According to r²SCAN+rVV10, PrH₂(110) deposited on GaBO₃(10-14) (remark: this method failed a lab check: work of separation) has a work of separation of 1.34 J/m².
According to r²SCAN+rVV10, I-43m Pd16S7(110) on P21/c As2Se3(010) has a shortest distance across of 2.34 Å and an interface dipole of 0.241 eV.
According to r²SCAN+rVV10, Ir(111) on BeO(10−10) (wurtzite structure) has a spacing of 2.43 Å.
At the r²SCAN+rVV10 with HSE06 band edges level, a film of Si(100) on Ag₃PO₄(100) shows a valence offset (film less substrate) of 1.29 eV and a conduction offset (film less substrate) of 0.639 eV.
At the HSE06 with r²SCAN's spin-orbit shift level, a bilayer with CaFI on top of MoSe₂ shows a calculated lower sheet's gap of 1.79 eV and a calculated upper sheet's gap of 5.25 eV.
At the r²SCAN+rVV10 with HSE06 band edges level, a film of Na₂HgO₂(001) on Ge(111) shows a valence offset (film less substrate) of -0.827 eV and a conduction offset (film less substrate) of 1.29 eV.
According to r²SCAN+rVV10, Pt(111) deposited on hexagonal CdSe(11-20), fit 4 has a shortest distance across of 2.39 Å and an interface dipole of 1.28 eV.
According to r²SCAN+rVV10 with HSE06 band edges, HfRu(100) on WS₂(0001) (remark: this method failed a lab check: a barrier's change between two metals on one substrate) has an electron barrier of 0.706 eV and a hole barrier of 0.798 eV.
At the r²SCAN+rVV10 level, Nb₄O₅(100) deposited on Ru(10-11) shows a work of separation of 4.68 J/m², a shortest distance across of 2.01 Å and a contact potential of -1.01 eV.
At the r²SCAN+rVV10 level, In(001) deposited on NbGa₃(112) shows a work of separation of 1.56 J/m², a shortest distance across of 2.93 Å and a contact potential of -0.306 eV.
According to HSE06 with spin–orbit coupling, the InAs₀.₄₃₇₅P₀.₅₆₂₅/In₀.₇₅Ga₀.₂₅As interface, (001) orientation, at the in-plane lattice constant of InP has an electron barrier from the first layer into the second of -0.223 eV, a hole barrier from the first layer into the second of -0.225 eV, a calculated first layer's gap of 0.896 eV and a calculated second layer's gap of 0.448 eV.
According to r²SCAN+rVV10, Ag(110) deposited on triclinic HfZrO₄(101) [baddeleyite (-101)] (remark: this method failed a lab check: work of separation) has a work of separation of 0.829 J/m².
According to r²SCAN+rVV10, P42/mnm Bi2MgO6(110) on Pm-3m BaSnO3(110) has a work of separation of 1.85 J/m², a shortest distance across of 2.00 Å and an interface dipole of 0.777 eV.
According to r²SCAN, Ti₃VC₄ in R-3m, no. 166 has a volume of 9.8 Å³/atom.
At the r²SCAN+rVV10 level, P6/mmm TaB2(10-12) on Pm-3m KHgF3(110) (remark: this method failed a lab check: work of separation) shows a work of separation of 3.22 J/m².
At the r²SCAN+rVV10 with HSE06 band edges level, a film of SiO₂(001) [P4₁2₁2] on Ba₂ZnSb₂(010) shows a valence offset (film less substrate) of -5.20 eV and a conduction offset (film less substrate) of 1.74 eV.
According to r²SCAN+rVV10, a (010) slab of ordered Ga₀.₇₅Al₀.₂₅N in Pm, no. 6 has a surface energy of 2.39 J/m2.
At the r²SCAN+rVV10 with HSE06 band edges level, a bilayer with WSeTe on top of PtTeSe (remark: unreliable, as it has next to no gap) shows an electron barrier from the lower sheet into the upper of 1.13 eV.
At the r²SCAN+rVV10 level, Mg(0001) deposited on CrSb(10-10) shows a work of separation of 1.49 J/m², a shortest distance across of 2.74 Å and a contact potential of -1.12 eV.
At the r²SCAN with hybrid band edges level, a-Al₀.₈Sc₀.₂O₁.₂₉N₀.₁₄ on top of GaN (remark: a learned potential made the glass) shows a hole barrier of 0.708 eV.
At the r²SCAN+rVV10 with HSE06 band edges level, a film of Sn₂S₃(001) on SnO₂(110) shows a valence offset (film less substrate) of 2.71 eV and a conduction offset (film less substrate) of 1.08 eV.
At the r²SCAN+rVV10 level, bilayer LuOI (remark: this method failed a lab check: normal stiffness) shows a normal stiffness of 39.1 GPa/nm.
At the r²SCAN+rVV10 level, Pd(100) deposited on BaWO₄(001) shows a shortest distance across of 2.18 Å and an interface dipole of 1.01 eV.
According to revTPSS, Zr₃Sb in I-4, no. 82 has a volume of 22.8 Å³/atom.
According to r²SCAN, PbBi₂Nb₂O₉ in I4/mmm, no. 139 has a net moment of 0.00 μB/atom.
According to r²SCAN+rVV10, Ta(111) deposited on BaNb₂O₆(021) (remark: this method failed a lab check: work of separation) has a work of separation of 1.35 J/m².
According to r²SCAN+rVV10 with HSE06 band edges, W₂B(101) on AlN(11-20) (remark: this method failed a lab check: a barrier's change between two metals on one substrate) has an electron barrier of 2.46 eV and a hole barrier of 3.19 eV.
At the r²SCAN+rVV10 level, I4/mcm Zr2Ni(110) on I4/mcm Ir3Si(101) shows a work of separation of 5.70 J/m², a shortest distance across of 2.67 Å and a contact potential of -1.63 eV.
According to r²SCAN+rVV10, K₂HgO₂(001) deposited on Ta₂O₅(110), fit 2 has a work of separation of 1.33 J/m², a shortest distance across of 1.92 Å and an interface dipole of -3.57 eV.
According to r²SCAN+rVV10 with HSE06 band edges, a film of HfS₃(001) on MgF₂(110) has a valence offset (film less substrate) of 4.71 eV and a conduction offset (film less substrate) of -2.98 eV.
According to r²SCAN+rVV10 with HSE06 band edges, a bilayer with LaOBr on top of GaS has an electron barrier from the lower sheet into the upper of 1.15 eV.
According to r²SCAN+rVV10, YRh₂(111) deposited on CaAg(010) has a work of separation of 2.34 J/m², a shortest distance across of 2.63 Å and a contact potential of 0.564 eV.